{"compound": "precursor complex for gas-phase conversion of CH3CH2SH and Si(OH)(OSiH3)3 into H2O and Si(OSiH3)3(SCH2CH3)", "system": "singlet; second reactant: a molecular model of a lone silanol; surface modeled: silica", "method": "ωB97X-D3(BJ)", "r_Si–S (bond formed during the reaction) [Å]": 3.90, "MBO of the Si–S bond that forms in the reaction": 0.00}
{"compound": "gaseous Si(SH)3⁺", "system": "singlet, cation of: tris(sulfanyl)silicon", "method": "ωB97X-D3(BJ)", "central atom–ligand distance d(Si–S) [Å]": 2.044, "∠S–Si–S [degrees]": 120}